First-principles data

zircon-type hafnium(IV) silicate, nitrogen substituting for oxygen (N_O), charge 0, spin 1/2, about Cs symmetry, nucleus: O with 1 Si at 1.63 Å and 2 Hf at 2.11 to 2.26 Å, 3.04 Å from the atom with the most spin, mean of 2 alike / hybrid DFT (HSE06) / ¹⁷O A-tensor eigenvalue of smallest magnitude -0.22 MHz / ¹⁷O principal hyperfine coupling constant (middle by magnitude) -0.38 MHz / oxygen-17 hyperfine interaction tensor eigenvalue farthest from zero -5.01 MHz / core-polarization contribution to the ¹⁷O isotropic hyperfine coupling constant 1.11 MHz
TiN(111), with a full layer of O in the places of the next N, and H on one O in three versus methylated amorphous SiO2 (a model of SiOCH), with 2.8 Si-CH3 and 1.4 OH per nm², initial uptake of bis(ethylcyclopentadienyl)ruthenium after the inhibitor butylphosphonic acid (100 Pa; a layer with a one-molecule gap in each cell wherever it stays, which leaves SiOCH with none), partial pressure of the precursor: 10 Pa / transition-state theory on rev-vdW-DF2//r²SCAN+rVV10 (no better than guessing on published processes) (remark: this method missed its lab check on sticking probabilities; first steps on ideal surfaces, not a film's selectivity; one patch of a glass that a learned potential made; the limits are for a further step that takes 1 s or no time; the slab may have a lower form; this approach missed its lab check on selectivity; uptake on SiOCH may be too high; uptake on oxidised TiN is rough) / lower limit of log10 of the uptake rate on oxidised TiN over that on SiOCH at 150 °C 1.0 / upper estimate of the log10 relative uptake rate, surface-oxidized TiN versus SiOCH, at 150 °C 4
SiCl3F* on the Ni-terminated δ-Ni2Si(100) surface (axes b < a < c) / detailed balance with unit sticking on optB88-vdW//rev-vdW-DF2 (remark: the same calculation in rev-vdW-DF2 missed its lab check on binding energies) / base-10 logarithm of the desorption rate constant in s⁻¹ at 200 °C 7.5 / base-10 logarithm of the desorption rate constant in s⁻¹ at 300 °C 9.1 / base-10 logarithm of the desorption rate constant in s⁻¹ at 400 °C 10.1
tetragonal (P42/nmc) Hf0.5Zr0.5O2 with Sc on 6.25% of the cation sites, compensating vacancies on 1.56% of the O sites and uncompensated vacancies on 1.56% of the O sites, stress-free, one quasi-random Hf15Zr15Sc2O62 cell / hybrid DFT (HSE06) (remark: not checked against measurements; the tetragonal cell is distorted, and is tetragonal only on average) / short lattice constant of the pseudocubic cell 5.071 Å / intermediate pseudocubic lattice parameter 5.072 Å / longest pseudocubic axis 5.170 Å
InGaZnO4 (R3m) with W on 11.1% of the Ga sites (1.4×10²¹ cm⁻³), crystal with Ga and Zn in separate layers, periodic array of neutral dopants, at the undoped r2SCAN lattice, site symmetry m, no spin-orbit coupling / DFT (r2SCAN) (remark: not checked against measurements; another form is close in energy, and other methods may prefer it) / ΔE_VBM (doped minus undoped, host cores aligned) -0.060 eV / retained spectral weight at the valence band maximum (VBM) 95 % / percentage contribution of tungsten to the valence band maximum (VBM) 0.5 % / difference in valence band edge energy between spin channels (minority minus majority) 0.019 eV / change in CBM energy due to doping, with the host atom cores as reference 0.015 eV / conduction-band-edge spectral weight after doping 98 %
CaPtSi (P213), r2SCAN structure / r²SCAN + Boltzmann transport with a constant mean free path (remark: this method missed its lab check) / n_H(295 K) from the magnitude of the mean Hall coefficient 0.685 ×10²² cm⁻³ / Hall mobility at 295 K divided by the mean free path in nm 2.44 cm² V⁻¹ s⁻¹
Hf0.5Zr0.5O2, orthorhombic, space group Pbcn (No. 60), on a (001) polar-phase template at 0% epitaxial strain, in its own energetically favored orientation, one Hf16Zr16O64 quasirandom configuration / DFT (LDA) (remark: not checked against measurements) / short lattice constant of the pseudocubic cell 4.997 Å / intermediate pseudocubic lattice parameter 5.198 Å / longest pseudocubic axis 5.537 Å
SnF4 (bulk) (I4/mmm), etch reaction SnF4(s) + CH3OH(g) → SnF3(OCH3)(g) + HF(g) / ωB97M-V//r²SCAN+rVV10 (remark: only r2SCAN+rVV10 has a lab check's verdict) / overall reaction energy per atom removed 2.17 eV
NH2/NH-terminated amorphous Si3N4 (4.3 NH2/nm², 4.3 NH/nm²), reaction N-H* + MoO2Cl2 → N-MoO2Cl* + HCl at a full inhibitor layer of acetylacetone (enol) (bound by Hacac + NH2* → C5H7O2* + NH3; 3.4 per nm²), less one molecule per cell,, lateral cell area 1.16 nm², under 10 Pa of gas / transition-state theory on rev-vdW-DF2//r²SCAN+rVV10 (remark: not checked against measurements; its edge-sharing tetrahedra may be unusually reactive; one patch of a glass that a learned potential made; the slab has a lower form; with estimated vibrations) / log10 of the net rate per site in s⁻¹ at 250 °C, for this reaction in the absence of competing ones -4.6 / log10 of the net rate per site in s⁻¹ at 400 °C, for this reaction in the absence of competing ones -3.9 / log10 of the net rate per site in s⁻¹ at 550 °C, for this reaction in the absence of competing ones -3.4
carbon (No. 227), fully relaxed (110)[1-10] shear deformation / HSE06 on r²SCAN geometries (remark: on a coarse k-mesh that may miss the band edges) / energy gap E_g at the strain of maximum r2SCAN stress 0.00 eV
Cl-terminated Si(001)-(2×1) under −1.5% in-plane strain, reaction H(g) + Cl* → HCl(g) (abstraction by a radical) at a surface Si atom, cell cross-section 2.29 nm² parallel to the surface / r²SCAN+rVV10 (remark: this method missed its lab check on barriers) / forward reaction barrier from the adsorbed state 0.23 eV / energy of the transition state above the separated reactants 0.18 eV / reverse activation barrier measured from the adsorbed final state 0.77 eV / overall activation energy, largest rise from any state to a later one, with desorption included 0.23 eV
CH3CH2CHCH2 adsorbed on the Ir(211) surface / optB88-vdW//rev-vdW-DF2 (remark: the same calculation in rev-vdW-DF2 missed its lab check on binding energies) / harmonic-oscillator adsorption free energy at 10 Pa, 200 °C -0.79 eV / harmonic-oscillator adsorption free energy at 10 Pa, 300 °C -0.52 eV / harmonic-oscillator adsorption free energy at 10 Pa, 400 °C -0.25 eV
amorphous 3:2:1 indium-gallium-zinc oxide, Ga atom (bonded to 4 O; 3.82 Å from the defect) at an O vacancy holding one H (charge +1; as H on metal; the missing O was bonded to 3 In and 1 Ga; nearest metals Ga at 2.1 Å, In at 2.2 Å, In at 2.3 Å, In at 2.6 Å and Zn at 3.6 Å) / DFT (r2SCAN) (remark: not checked against measurements; a learned potential made the glass; without the cell's charged background, about 0.2 eV higher per unit of positive charge; with the core hole its sign may differ) / Ga 1s binding energy shift without final-state effects, relative to the Ga average in the defect-free film 0.67 eV / initial-state Ga 1s core-level binding energy shift relative to the same atom in the defect-free structure -0.10 eV
formation of the GeI3⁺/Cl⁻ ion pair in electron collisions with free GeClI3 molecules / CCSD(T)//ωB97X-D3(BJ) (remark: not checked against measurements) / reaction threshold energy from thermochemistry at 0 K 7.53 eV
wurtzite ZnO with Mg on 66.7% of the cation sites, (0001) film at +1% biaxial strain, one quasi-random Mg32Zn16O48 cell, lowest unconstrained path found for polarization reversal in 48 formula units / DFT (LDA) (remark: not checked against measurements) / switching barrier E_b 52.0 meV per formula unit
tetragonal (P42/nmc) ZrO2, stress-free / hybrid DFT (HSE06) (remark: the same calculation in r2SCAN+rVV10 missed its lab check) / ⟨ε^S⟩, static relative permittivity 52.3 / lowest principal static dielectric constant at constant strain 18.3 / second-largest principal static permittivity at constant strain 69.3 / greatest principal value of the static relative permittivity tensor at zero strain change 69.3
Nb4CoSi (No. 124), r2SCAN-relaxed structure / DFT (r2SCAN) / Sharvin conductance per unit area through the (001) plane 0.519 ×10¹⁵ S/m² / Sharvin conductance per unit area through the (100) plane 0.420 ×10¹⁵ S/m² / Sharvin conductance per unit area through the (110) plane 0.424 ×10¹⁵ S/m² / Sharvin conductance per unit area through the (101) plane 0.489 ×10¹⁵ S/m² / Sharvin conductance per unit area through the (111) plane 0.476 ×10¹⁵ S/m²
aluminum-doped HfO2 in the polar Pca2_1 phase, Al on 6.25% of cation sites with compensating V_O on 1.56% of O sites, fully relaxed, one Hf30Al2O63 SQS, uniform shift-across (SA) switching path through Pbcm, O passing through the cation planes / r²SCAN+rVV10 (remark: not checked against measurements) / switching barrier E_b 154.6 meV per formula unit / energy difference between the reversed and initial states at fixed dopant positions 13.9 meV per formula unit / spontaneous polarization P_s (half the switched charge along c) 72.4 μC/cm2
amorphous Ga-Zn-O with Ga:Zn = 2:1, Ga atom (bonded to 4 O at 1.83 to 1.92 Å) (the higher in coupling of 2 such), pristine structure from quench run 1 / DFT (r2SCAN) (remark: such values missed their lab check; a learned potential made the glass; the sign means little, as η is near 1) / ⁷¹Ga quadrupolar coupling constant C_Q 15.7 MHz / η (EFG) 0.98
reaction [Zn(H2O)6]²⁺ + CH3S⁻ ⇌ [Zn(CH3S)(H2O)4]⁺ + 2 H2O in aqueous solution, ligand, in any protonation state: methanethiolate / ωB97M-V/C-PCM//B3LYP-D4 with no outer waters (remark: the same calculation in ωB97M-V/SMD missed its lab check) / log10 of the stability constant at 25 °C 12.7
monoclinic gallium sesquioxide, gallium-site vacancy (V_Ga), charge -2, spin 1/2, on the Ga site with 4 O at a mean 1.84 Å, about Cs symmetry, nucleus: Ga with 6 O at 1.92 to 2.05 Å, part of the defect, 3.64 Å from the atom with the most spin / DD-PBE0 on HSE06 geometries (remark: the state is in doubt; the isotropic part lacks core polarization) / ⁶⁹Ga isotropic hyperfine coupling -1.29 MHz / Ga-69 dipolar hyperfine constant A_dip (A∥ = A_iso + 2A_dip) 0.40 MHz
missing O atom near the interface of amorphous SiO2 with amorphous InGaZnO4, atomistic model 2, 5.3 Å into the amorphous SiO2 from interface 2, total charge 0, reaction: Si-Si + H2 → Si-H + H-Si / r²SCAN+rVV10 (remark: one path at one site in one model; may include a change elsewhere in the stack; not checked against measurements) / ΔE‡ (forward) 1.54 eV / backward barrier 3.51 eV / total-energy change from initial to final state -1.97 eV
dissociative ionization of gas-phase SiF2I by electron impact to give SiFI⁺ + F + 2e⁻ / PBE0-D3(BJ)//ωB97X-D3(BJ) (remark: not checked against measurements) / reaction threshold energy from thermochemistry at 0 K 13.98 eV
Ru2Si (Pnma) / rev-vdW-DF2 (remark: not checked against measurements) / Δ_fG at T = 200 °C within the harmonic approximation -0.363 eV atom⁻¹ / Δ_fG at T = 300 °C within the harmonic approximation -0.365 eV atom⁻¹ / Δ_fG at T = 400 °C within the harmonic approximation -0.367 eV atom⁻¹